With r2SCAN+rVV10//rev-vdW-DF2, we obtain for the elementary step SiHCH3* + * → SiCH3* + H* on Ni(111) (remark: not checked against measurements) a reaction energy (each species adsorbed separately) of -0.29 eV.

Calculations on rock salt Al0.75Sc0.25N with Zr on 12.5% of the cation sites and compensating vacancies on 4.17% of the cation sites (stress-free, one quasi-random Al28Sc12Zr6N48 cell) with DFT-r2SCAN (remark: the same calculation in r2SCAN+rVV10 missed its lab check) yield an energy relative to the wurtzite phase of 111.4 meV per formula unit.

Calculations on a substitutional N impurity at the O site in zircon (ZrSiO4) (charge -1, atom: Zr with 1 N at 2.03 Å and 7 O at 2.15 to 2.35 Å, 2.0 Å from the defect) with r2SCAN ΔSCF (remark: such values missed their lab check, which had only other elements) yield a core-level Zr 3d binding-energy shift (relative to the perfect crystal) of -1.13 eV, an initial-state part of the Zr 3d shift (relative to the perfect crystal) of -1.00 eV and a final-state (screening) part of the Zr 3d shift (relative to the perfect crystal) of -0.13 eV.

With harmonic transition-state theory on RPBE//rev-vdW-DF2, we obtain for the surface reaction AlHCl2* → AlCl2* + H* on the Al-terminated γ-TiAl(110) surface a log10 of the forward rate constant in s⁻¹ (200 °C) of 11.5, a log10 of the forward rate constant in s⁻¹ (300 °C) of 11.8, a log10 of the forward rate constant in s⁻¹ (400 °C) of 12.0, a log10 of the backward rate constant in s⁻¹ (300 °C, per site at unit coverages) of 7.9 and a log10 of the reaction probability per collision from the gas (300 °C) of 0.0.

With ωB97M-V//ωB97X-D3(BJ), we obtain for the dissociation of gaseous ReCl3⁺ into ReCl2 and Cl⁺ (remark: not checked against measurements) a dissociation energy at 0 K of 7.98 eV.

With r2SCAN+rVV10, we obtain for a free-standing (001) slab of polar orthorhombic (Pca21) HfO2 with 12 cation layers (polarization along c, 1 OH⁻ adsorbed on the positive surface and 1 H⁺ on the negative surface per 26 Å² cell) (remark: not checked against measurements) a polar displacement in the film's middle as a share of the bulk's (along the bulk's direction) of 109 %, a polar displacement of the cations relative to the anions in the film's middle (in-plane magnitude) of 0.002 Å and a polar displacement of the cations relative to the anions in the film's middle (toward the positive face) of 0.313 Å.

Calculations on Hf on In's site in zinc-blende InAs in F-43m (in the growth that favours it most, with chemical potentials relative to the elements of -2.06 eV for Hf and -0.44 eV for In) with r2SCAN+rVV10 with HSE06 band edges + a hydrogenic model with r2SCAN's band mass (remark: not checked against measurements) yield a formation energy with Fermi level at valence band top (charge 0) of 1.37 eV.

Calculations on the sublimation 2 Al(tmeda)H3(s) → Al2C12H38N4(g) (chain structure, space group P21/c, 4 formula units per primitive cell) with rev-vdW-DF2 (remark: this method missed its lab check on differences between like compounds; this functional's sublimation energies depend on the pseudopotentials) yield a static sublimation energy (no vibrations) of 181.7 kJ/mol and a sublimation enthalpy at 298 K of 175.6 kJ/mol.

Calculations on a ferroelectric o-phase (Pca21) Hf0.5Zr0.5O2 (001) layer between two grounded W (110) contacts (8 cation planes thick, ordered alloy, bcc W strained to fit the film, abrupt single-domain model, polarization counted from cubic fluorite, with 1/2 O removed for each outermost cation at its top interface) with LDA on r2SCAN+rVV10 geometries (remark: not checked against measurements; such voltages were far off in lab checks, mostly with the wrong sign) yield a built-in voltage (top electron barrier minus bottom, at zero displacement field) of -0.35 V.

With DFT-HSE06, we obtain for a vacancy complexed with a H interstitial defect in Si (spin state with total moment 1 μB for defect charge 0 and 2 μB for defect charge -1) (remark: the spin is unsure; such energies were too low in their lab check) a vertical emission energy if radiative (electron capture at charge 0) of 0.10 eV, a vertical photoionization energy (electron release from charge -1) of 0.58 eV, a vertical emission energy if radiative (hole capture at charge -1) of 0.56 eV and a vertical photoionization energy (hole release from charge 0) of 1.04 eV.

Calculations on the perovskite compound LaScO3 ((001) layer biaxially strained by -3%, P21/m space group) with r2SCAN+rVV10 (remark: not checked against measurements) yield an effective coordination number of Sc of 5.9, a largest displacement of Sc from its ideal site of 0.00 Å and a largest displacement of O from its ideal site of 0.60 Å.

Calculations on an O atom (neighbours In at 2.03 Å (which has 6 O), In at 2.06 Å (4 O), In at 2.39 Å (6 O), In at 2.42 Å (6 O); 2.51 Å from the defect) at an O vacancy holding two H (charge 0; as two H on metals; the missing O was bonded to 3 In; nearest metals In at 1.9 Å, In at 2.1 Å, In at 2.1 Å, In at 3.7 Å and In at 3.7 Å) in amorphous In-Ga mixed oxide with a molar In-to-Ga ratio of 3:1 with HSE06 ΔSCF on r2SCAN geometries (remark: not checked against measurements; a learned potential made the glass) yield a core-level O 1s binding-energy shift (relative to its element's mean in the defect-free film) of -0.44 eV.

With DFT-r2SCAN, we obtain for V_O in a-In-Ga-Zn-O (In:Ga:Zn = 5:1:6) (EF = E_CBM, μ = ½E(O2)) (remark: a learned potential made the glass; not checked against measurements) a standard deviation over sites of the formation energy (charge +2) of 0.55 eV.

Calculations on LuCuSb2 in P4/nmm (at the r2SCAN equilibrium geometry) with r2SCAN + Boltzmann transport with a constant relaxation time (remark: this method missed its lab check on Hall coefficients for a constant mean free path; the mean Hall coefficient's sign depends on the scattering that is assumed; so anisotropic that a polycrystal's value can lie far from the mean) yield an ordinary weak-field Hall coefficient at 295 K (negative if electron-like) (field along a) of -4.84 ×10⁻¹⁰ m³/C, an ordinary weak-field Hall coefficient at 295 K (negative if electron-like) (field along c) of 0.702 ×10⁻¹⁰ m³/C and an ordinary weak-field Hall coefficient at 295 K (negative if electron-like) (averaged over directions) of -3.00 ×10⁻¹⁰ m³/C.

Calculations on the band of the bend of CH bonded to two C and Ru (mixed with the Si-O stretch of OH bonded to Ru and Si; the 5th highest in wavenumber of 5 such; 7 modes per cell) at the reacting site after the step O-H* + RuCp2 → O-Ru(C5H5)* + CpH on hydroxylated α-cristobalite SiO2(101) (single silanols, 4.9 OH/nm²) (1.6 nm² per periodic cell) with r2SCAN+rVV10 (remark: not checked against measurements; the product may have lower forms) yield an infrared intensity (per cell, field normal to the surface) of 96 km/mol.

With RPBE, we obtain for carbon impurity at the CSL Σ7 (21-30)[0001] symmetric tilt boundary in close-packed hexagonal ruthenium (1 solute atom per 0.61 nm²) (remark: the same calculation in r2SCAN missed its lab check) a segregation energy from an interstitial site in bulk Ru (negative if bound) (most stable site) of -1.13 eV.